DFT results

Task: estimate the RPBE molecular dynamics result for one impact of a neutral 14.3 eV Xe atom on bare (111) face of Pt (incidence angle 45° from the surface normal, impact parameters 1.40 and 1.12 Å to two top-layer Pt atoms, slab at 0 K) (remark: not checked against measurements; one trajectory, not a mean).
Answer: final kinetic energy of the scattered Xe atom 7.61 eV and final-to-initial energy ratio of scattered Xe 53.2 %